With r2SCAN+rVV10, we obtain for a gain peak (mostly the Si-H stretch of SiH bonded to three Si) in the infrared difference spectrum (after less before, reacting groups only, field normal to the surface, 20 cm-1 line width) of the step SiH2Cl2(g) → SiHCl2* + H* (at two neighbouring top atoms (bare Si and bare Si)) on otherwise H-passivated (111) surface of Si (1.2 nm² surface cell) (remark: not checked against measurements; the product may have lower forms) a per-cell gain in infrared absorption intensity, given as that of one equally tall line of 17 km/mol.